First-principles data

[DFT-PBEsol] LiRuIn2 in Fm-3m (remark: not checked against measurements): electron-phonon interaction constant lambda = 0.309, transport electron-phonon coupling constant λtr = 0.320, ω_log = 12.1 meV